DFT results

Formula; Symmetry; Case; Theory; Remark; Specific surface energy [J m⁻²]; measured
hexagonal SrLaIn; P63/mmc, No. 194; (10-13) facet; r2SCAN meta-GGA; perhaps lowered by a distortion; 0.73; -
SrIr2; Fd-3m; (311) surface; r2SCAN meta-GGA; -; 1.43; -
NaGeTaO5; C2/c; (110) surface; r2SCAN meta-GGA; -; 1.05; -
orthorhombic KBaVS4; Pnma, No. 62; (010) facet; r2SCAN+rVV10; -; 0.42; -
cubic NiGaGe; F-43m, No. 216; (111) facet, nonmagnetic calculation; r2SCAN meta-GGA; -; 1.11; -
Cs2PbBr6; Fm-3m; (210) surface; r2SCAN+rVV10; perhaps lowered by a distortion; 0.26; -
L12 Co3Pt; -; (221) facet; r2SCAN meta-GGA; -; 2.27; -
orthorhombic ordered Cd0.75Zn0.25O; Pmn21, No. 31; (010) facet; r2SCAN meta-GGA; -; 0.92; -
tetragonal Fe5Al4Si; P4/mmm, No. 123; (001) facet; r2SCAN meta-GGA; -; 2.37; -
monoclinic Ba2GeP2; P21/c, No. 14; (001) facet; r2SCAN meta-GGA; -; 0.54; -
tetragonal MgZnGe2P4; I-4, No. 82; (102) facet; r2SCAN meta-GGA; -; 0.86; -
orthorhombic Zr3PtC; Pnma, No. 62; (101) facet; r2SCAN+rVV10; -; 2.35; -
Mn2CoAl2B2; Cmmm; (061) surface; r2SCAN meta-GGA; -; 1.99; -
orthorhombic ordered Mg0.25Cd0.75S; Pmn21, No. 31; (120) facet; r2SCAN meta-GGA; -; 0.48; -
hexagonal GdFe4B; P6/mmm, No. 191; (11-22) facet; r2SCAN meta-GGA; -; 2.12; -
tetragonal La4Mg; I4/mmm, No. 139; (105) facet; r2SCAN meta-GGA; -; 0.75; -
hexagonal ordered Cd0.2Zn0.8S; P63mc, No. 186; (21-30) facet; r2SCAN meta-GGA; -; 0.44; -
tetragonal Pt7CdGe2; I4/mmm, No. 139; (118) facet; r2SCAN meta-GGA; -; 1.38; -
tetragonal AgCu2SbSe4; I-4, No. 82; (123) facet; r2SCAN+rVV10; -; 0.46; -
Ni2GeO4; Fd-3m; (310) surface; r2SCAN+U+rVV10; -; 2.21; -
tetragonal Sm2Ru5Ga9; I4/mmm, No. 139; (101) facet; r2SCAN meta-GGA; -; 1.70; -
In; I4/mmm; (103) surface; r2SCAN meta-GGA; -; 0.38; In (I4/mmm): mean surface energy 0.63 J/m² (generally measured just below melting point)
monoclinic MgSiAsP; Cc, No. 9; (221) facet; r2SCAN meta-GGA; -; 0.84; -
monoclinic Ag8Cd16Ga7AsS32; Cm, No. 8; (110) facet; r2SCAN meta-GGA; -; 0.34; -
Ti5Ge; Cmmm; (001) surface; r2SCAN meta-GGA; -; 1.77; -
monoclinic KAgBiCl5; C2/c, No. 15; (110) facet; r2SCAN meta-GGA; -; 0.11; -
Cu3NiO6; Cmmm; (021) surface; r2SCAN meta-GGA; -; 1.18; -
cubic KI (potassium iodide); Fm-3m, No. 225; (100) facet; r2SCAN meta-GGA; -; 0.11; KI (Fm-3m): surface energy 0.139 J/m² ((001) face, extrapolated to 0 K, cleavage or contact angle)
monoclinic Y6GaS5; C2/m, No. 12; (10-1) facet; r2SCAN+rVV10; -; 0.90; -
ZnTa2N4; Fd-3m; (100) surface; r2SCAN meta-GGA; may be polar; 1.62; -
TiNiZn2; F-43m; (110) surface, no spin; r2SCAN meta-GGA; -; 1.79; -
tetragonal MgGeTeO6; P42nm, No. 102; (210) facet; r2SCAN+rVV10; may be polar; 1.75; -